Calculated properties

DFT-HSE06 gives a (101) film of Pd4Ag3 (about 8 Å thick ({771} on the underlying cubic axes), with Mg for the outermost Ag) a work function of 4.29 eV. DFT-PBEsol predicts that a (010) film of Ca2Pt2Cd (about 9 Å thick, with Au for the outermost Pt) has a work function of 3.95 eV. DFT (LDA) gives a (11-20) slab of Pt7Ni2 (~7 Å thick ({211} of the parent cubic lattice), outermost Pt replaced by Au) a work function of 5.58 eV. DFT-HSE06 predicts that a (100) slab of Sr2Ag2Ga in C2/c (slab thickness = 5.0 Å) has a work function of 2.43 eV.